First-principles data

We ran DFT (r2SCAN) on Nb incorporated on the W sublattice (NbW) in KBiW2O8 [C2/c] and found that its room-temperature width of the acceptor's emission band is 0.80 eV. We ran DFT (r2SCAN) on Si on V's site in AlRh3V4O16 [C2/m] and found that its room-temperature width of the acceptor's emission band is 0.20 eV. We ran r2SCAN+rVV10 on Te incorporated on the I sublattice (TeI) in LiSr2NI2 [P-3m1] and found that its room-temperature width of the acceptor's emission band is 0.37 eV and its defect's Huang-Rhys factor is 14.4. When Si incorporated on the vanadium sublattice (Si_V) in Al2RhV3O12 [C2/m] is calculated with DFT (r2SCAN), the room-temperature width of the acceptor's emission band is 0.66 eV and the defect's Huang-Rhys factor is 14.8.